r²SCAN gives monoclinic Au2GaMg8 (No. 12) an unscreened plasma energy of the conduction electrons of 5.82 eV, a minimum principal-axis bare plasma energy ħω_p,min of 5.54 eV, a lowest plasmon excitation energy of 11.64 eV, a −ε′/ε″ (633 nm) of 1.1, an αs (opaque sample) of 24 % and a VLT (10 nm film) of 20 %.

r²SCAN gives BaRuZnP (P4/nmm) an unscreened plasma energy of the conduction electrons of 3.79 eV, a minimum principal-axis bare plasma energy ħω_p,min of 1.53 eV, a lowest plasmon excitation energy of 10.23 eV, a −ε′/ε″ (633 nm) of 0.18, an αs (opaque sample) of 48 % and a VLT (10 nm film) of 38 %.

r²SCAN gives tetragonal Ca2IrZn7 (No. 115) an unscreened plasma energy of the conduction electrons of 5.21 eV, a minimum principal-axis bare plasma energy ħω_p,min of 2.41 eV, a lowest plasmon excitation energy of 12.84 eV, a −ε′/ε″ (633 nm) of 1.1, an αs (opaque sample) of 25 % and a VLT (10 nm film) of 33 %.

r²SCAN gives monoclinic Pd2PtTe4 (No. 12) an unscreened plasma energy of the conduction electrons of 4.18 eV, a minimum principal-axis bare plasma energy ħω_p,min of 3.66 eV, a lowest plasmon excitation energy of 17.84 eV, a −ε′/ε″ (633 nm) of 0.79, an αs (opaque sample) of 31 % and a VLT (10 nm film) of 30 %.

r²SCAN gives tetragonal MnTa3 (No. 123) an unscreened plasma energy of the conduction electrons of 6.17 eV, a minimum principal-axis bare plasma energy ħω_p,min of 4.80 eV, a lowest plasmon excitation energy of 22.12 eV, an αs (opaque sample) of 39 %, a VLT (10 nm film) of 19 % and a width of the hyperbolic frequency range of 0.00 eV.

r²SCAN predicts that tetragonal CaSc3Zn4 (No. 123) has an unscreened plasma energy of the conduction electrons of 4.06 eV, a minimum principal-axis bare plasma energy ħω_p,min of 3.32 eV, a lowest plasmon excitation energy of 13.01 eV, an αs (opaque sample) of 46 %, a VLT (10 nm film) of 31 % and a width of the hyperbolic frequency range of 0.00 eV.

r²SCAN gives orthorhombic Ag3Au8Zn2 (No. 65) an unscreened plasma energy of the conduction electrons of 6.37 eV, a minimum principal-axis bare plasma energy ħω_p,min of 5.60 eV, a −ε′/ε″ (633 nm) of 1.6, an αs (opaque sample) of 23 %, a VLT (10 nm film) of 37 % and a width of the hyperbolic frequency range of 0.00 eV.

r²SCAN gives orthorhombic Mo2PdPt3 (No. 25) an unscreened plasma energy of the conduction electrons of 5.59 eV, a minimum principal-axis bare plasma energy ħω_p,min of 3.96 eV, an αs (opaque sample) of 34 %, a VLT (10 nm film) of 10 %, a width of the hyperbolic frequency range of 0.00 eV and an absorptive part ε2 of the interband dielectric function averaged from 800 to 2500 nm of 44.

r²SCAN gives tetragonal Ag5In2Mg (No. 139) an unscreened plasma energy of the conduction electrons of 7.82 eV, a minimum principal-axis bare plasma energy ħω_p,min of 7.68 eV, a lowest plasmon excitation energy of 8.56 eV, a −ε′/ε″ (633 nm) of 2.3, an αs (opaque sample) of 19 % and a VLT (10 nm film) of 34 %.

r²SCAN predicts that orthorhombic Pd2Pt2Ta3 (No. 65) has an unscreened plasma energy of the conduction electrons of 5.06 eV, a minimum principal-axis bare plasma energy ħω_p,min of 2.73 eV, a lowest plasmon excitation energy of 13.94 eV, a −ε′/ε″ (633 nm) of 0.23, an αs (opaque sample) of 36 % and a VLT (10 nm film) of 20 %.

r²SCAN predicts that tetragonal Au3Ca2Ga4Pd (No. 115) has an unscreened plasma energy of the conduction electrons of 5.17 eV, a minimum principal-axis bare plasma energy ħω_p,min of 2.65 eV, a lowest plasmon excitation energy of 11.46 eV, a −ε′/ε″ (633 nm) of 0.98, an αs (opaque sample) of 28 % and a VLT (10 nm film) of 31 %.

r²SCAN predicts that monoclinic Au3Ga8Y3 (No. 12) has an unscreened plasma energy of the conduction electrons of 3.64 eV, a minimum principal-axis bare plasma energy ħω_p,min of 2.81 eV, a lowest plasmon excitation energy of 13.90 eV, a −ε′/ε″ (633 nm) of 0.11, an αs (opaque sample) of 37 % and a VLT (10 nm film) of 18 %.